According to r2SCAN, NbCr₂C₂ (R3̄m) (-0.75% axial strain in the [11̄00] direction) has an average transverse strain of 0.179 %.

At the r2SCAN level, Mg₅SSeTe₃ (R3m) (+0.8% axial strain in the [0001] direction) shows an average transverse strain of -0.223 %.

According to r2SCAN, Sc₂S (P3̄m1) (+2.4% axial strain in the [11̄00] direction) has an average transverse strain of -0.588 %.

At the r2SCAN level, β-Si₃N₄ (P6₃/m) (-1% axial strain in the [0001] direction) shows an average transverse strain of 0.178 %.

At the r2SCAN+D3(BJ) level, SnPtS4 (P-3m1) (+4.5% uniaxial strain along [1-100]) shows an average transverse strain of -1.653 %.

According to r2SCAN, GaAl₂N₃ (I4̄m2) (-4.5% axial strain in the [001] direction) has an average transverse strain of 1.655 %.

According to r2SCAN, ScAlCO (P63mc) (-1.6% uniaxial strain along [1-100]) has an average transverse strain of 0.318 %.

According to r2SCAN, CaCo₂Si₂ (I4/mmm) (+1% axial strain in the [110] direction) has an average transverse strain of -0.218 %.

According to HSE06, AgAlSe₂ (P3m1) (+1.5% axial strain in the [11̄00] direction) has an average transverse strain of -0.399 %.

At the r2SCAN level, tetragonal LaNbO₄ (+1.5% axial strain in the [001] direction) shows an average transverse strain of -0.344 %.

According to r2SCAN, ScInN2 (P-4m2) (-0.75% uniaxial strain along [001]) has an average transverse strain of 0.303 %.

At the r2SCAN level, NiPtAl₂ (P4/mmm) (+0.8% axial strain in the [001] direction) shows an average transverse strain of -0.337 %.

At the r2SCAN level, CuBS2 (I-42d) (-0.5% uniaxial strain along [110]) shows an average transverse strain of 0.126 %.

At the r2SCAN level, TaP (I4₁md) (-2.4% axial strain in the [001] direction) shows an average transverse strain of 0.630 %.

At the r2SCAN level, Ti₂WIn (P4/mmm) (+1% axial strain in the [110] direction) shows an average transverse strain of -0.300 %.

At the r2SCAN level, Ta4N3 (I4/mmm) (+1.6% uniaxial strain along [001]) shows an average transverse strain of -0.325 %.

According to r2SCAN, Ga₇P₃As₃Sb (R3m) (+1.2% axial strain in the [0001] direction) has an average transverse strain of -0.203 %.

According to r2SCAN, red ZnP₂ (-2.25% axial strain in the [001] direction) has an average transverse strain of 0.626 %.

At the r2SCAN level, LiNbO3-type ZnSnO₃ (+1.5% axial strain in the [11̄00] direction) shows an average transverse strain of -0.487 %.

According to r2SCAN, CrRh2Sn (I4/mmm) (+1% uniaxial strain along [110]) has an average transverse strain of -0.272 %.

At the r2SCAN level, InSnSb (P63mc) (-1.2% uniaxial strain along [0001]) shows an average transverse strain of 0.361 %.

According to r2SCAN+rVV10, PbAt₂ (P6₃mc) (+1.2% axial strain in the [112̄0] direction) has an average transverse strain of -0.394 %.

According to r2SCAN, CdHg₅Te₆ (P3m1) (+0.8% axial strain in the [0001] direction) has an average transverse strain of -0.225 %.

At the r2SCAN level, Cu2CdSnTe4 (I-42m) (+0.8% uniaxial strain along [001]) shows an average transverse strain of -0.296 %.

At the HSE06 level, stannite-type CuZn₂InS₄ (+2.4% axial strain in the [110] direction) shows an average transverse strain of -0.725 %.

At the HSE06 level, B₅N₂P₂As (I4̄m2) (-2% axial strain in the [001] direction) shows an average transverse strain of 0.439 %.

According to r2SCAN+D3(BJ), PtTe (R3̄m) (-1.2% axial strain in the [11̄00] direction) has an average transverse strain of 0.466 %.

At the r2SCAN level, TeSeO₆ (R3̄) (+2.4% axial strain in the [0001] direction) shows an average transverse strain of -0.876 %.

According to HSE06, Cd₂HgZnS₄ (R3m) (+3% axial strain in the [11̄00] direction) has an average transverse strain of -0.998 %.

At the r2SCAN level, AgInSe₂ (R3̄m) (+0.75% axial strain in the [11̄00] direction) shows an average transverse strain of -0.236 %.

At the HSE06 level, B₄N₂PAs (R3m) (-1% axial strain in the [0001] direction) shows an average transverse strain of 0.146 %.

At the r2SCAN+D3(BJ) level, In₄Se₃S (R3m) (+0.5% axial strain in the [112̄0] direction) shows an average transverse strain of -0.138 %.